Calculated properties

r²SCAN on r²SCAN+rVV10 geometries predicts that a surface O atom (bonded to H and Hf, and to Si of the adsorbate; donating an H bond to O; 0.2 Å above the adsorbate-free surface's top heavy atom) beside intact adsorbed SiI4 on hydroxylated monoclinic HfO2 (-111) facet with 2.3 terminal OH and 2.3 μ-OH groups per nm² (θ = 0.76 nm⁻²) (remark: partly dissociated, with a bond stretched by over 18%; at best metastable, as a reacted form is lower) has a ground-state Bader charge of O of -1.52 e and a Bader charge of O with the core hole (hole charge included) of -0.97 e.